First-principles data

r2SCAN+rVV10//rev-vdW-DF2 gives cleavage of hydrogen from surface-bound TaH2, with TaH and H both staying adsorbed, on TaSi2(10-12) terminated by silicon (remark: the same calculation in rev-vdW-DF2 missed its lab check; the surface itself rearranges) an activation barrier from the adsorbed reactant of 0.62 eV.

RPBE//rev-vdW-DF2 gives breakdown of C2H5 already adsorbed on molybdenum (111) into CH3* and CH2* an activation barrier from the adsorbed reactant of 1.04 eV.

r2SCAN+rVV10//rev-vdW-DF2 predicts that the carbon-depositing step CNH2* → NH2* + C* on the (0001) face of ruthenium (remark: the same calculation in rev-vdW-DF2 missed its lab check) has an activation barrier from the adsorbed reactant of 1.43 eV.

rev-vdW-DF2 predicts that cleavage of hydrogen from surface-bound HCHO, with HCO and H both staying adsorbed, on Mo3Si(110) terminated by silicon (remark: this method missed its lab check) has an activation barrier from the adsorbed reactant of 0.58 eV and an energy of the transition state relative to the gas-phase reactant of -0.72 eV.

rev-vdW-DF2 predicts that the dissociation of SiHOC(CH3)(CHC(CH3)(O))* into acac* and SiH* on Si-terminated IrSi(011) (b < a < c setting) (acac: acetylacetonate) (remark: this method missed its lab check; a much lower path may exist) has an activation barrier from the adsorbed reactant of 1.32 eV.

r2SCAN+rVV10//rev-vdW-DF2 predicts that the reaction Al(C2H5)2(hfac)* → Al(C2H5)(hfac)* + C2H5* on Al-terminated θ-CuAl2(001) (hfac: hexafluoroacetylacetonate) (remark: the same calculation in rev-vdW-DF2 missed its lab check; the barrier may be too low, as DFT didn't follow the whole path) has an activation barrier from the adsorbed reactant of 0.48 eV and an energy of the transition state relative to the gas-phase reactant of -2.18 eV.

r2SCAN+rVV10//rev-vdW-DF2 gives HCHO* dissociation to CH2* + O* on the TiN(100) surface exposing both N and Ti (remark: the same calculation in rev-vdW-DF2 missed its lab check; the barrier may be too low, as DFT didn't follow the whole path) an activation barrier from the adsorbed reactant of 1.07 eV and an energy of the transition state relative to the gas-phase reactant of -0.59 eV.

r2SCAN+rVV10//rev-vdW-DF2 predicts that cleavage of hydrogen from surface-bound AlH2I, with AlHI and H both staying adsorbed, on Al3Ti(110) terminated by aluminum (remark: the same calculation in rev-vdW-DF2 missed its lab check) has an activation barrier from the adsorbed reactant of 0.43 eV and an energy of the transition state relative to the gas-phase reactant of -1.85 eV.

RPBE//rev-vdW-DF2 gives the dissociation of SiHN(CH3)2* into SiN(CH3)2* and H* on Si-terminated hexagonal MoSi2(10-11) an activation barrier from the adsorbed reactant of 0.85 eV.

rev-vdW-DF2 gives cleavage of fluorine from surface-bound SiClF, with SiCl and F both staying adsorbed, on NiSi2(111) terminated by silicon (remark: this method missed its lab check) an activation barrier from the adsorbed reactant of 0.63 eV.

r2SCAN+rVV10//rev-vdW-DF2 predicts that breakdown of IrCl(CO) already adsorbed on iridium (111) into IrCl* and CO* (remark: the same calculation in rev-vdW-DF2 missed its lab check) has an activation barrier from the adsorbed reactant of 0.46 eV.

rev-vdW-DF2 predicts that the reaction Mo((CH3)3CNH2)((CH3)3CN)N* → Mo((CH3)3CN)N* + (CH3)3CNH2* on Mo/N-terminated β-Mo2N(001) (remark: this method missed its lab check) has an activation barrier from the adsorbed reactant of 1.05 eV.

optB88-vdW//rev-vdW-DF2 predicts that the reaction CNH2* → NH2* + C* on Co(0001) (remark: the same calculation in rev-vdW-DF2 missed its lab check) has an activation barrier from the adsorbed reactant of 1.62 eV.

rev-vdW-DF2 gives breakdown of CH3NH2 already adsorbed on rhodium (111) into CH3* and NH2* (remark: this method missed its lab check) an activation barrier from the adsorbed reactant of 2.02 eV and an energy of the transition state relative to the gas-phase reactant of 0.68 eV.

r2SCAN+rVV10//rev-vdW-DF2 gives SiCl2(ads) → SiCl(ads) + Cl(ads) on the W(110) surface (remark: the same calculation in rev-vdW-DF2 missed its lab check; further bonds break past the saddle) an activation barrier from the adsorbed reactant of 0.07 eV and an energy of the transition state relative to the gas-phase reactant of -3.52 eV.

r2SCAN+rVV10//rev-vdW-DF2 predicts that Sc(C2H5)I2* → ScI2* + C2H5* on Al/Sc-terminated Al3Sc(111) (remark: the same calculation in rev-vdW-DF2 missed its lab check) has an activation barrier from the adsorbed reactant of 0.60 eV.